Computed values

r2SCAN+rVV10 gives I4/mcm CuAl2(110) on P6/mmm TaB2(10-11) a work of separation W$_{sep}$ of 2.42 J/m², a shortest interfacial contact distance of 2.20 Å and a CPD of -0.108 eV. r2SCAN+rVV10 with HSE06 band edges predicts that PrOI(001) [P4/nmm] covered by ScPdSb(100) [F$\bar{4}$3m] (remark: 4f levels left out) has a VBO (ScPdSb − PrOI) of 3.51 eV and a CBO (ScPdSb − PrOI) of -0.410 eV. r2SCAN+rVV10 with HSE06 band edges gives MgF$_2$(101) [P4$_2$/mnm] covered by SiS$_2$(100) [Ibam] a VBO (SiS$_2$ − MgF$_2$) of 3.31 eV and a CBO (SiS$_2$ − MgF$_2$) of -2.44 eV. r2SCAN+rVV10 predicts that TiN(001) on TiO2(100) (rutile structure) has an interface spacing of 2.06 Å.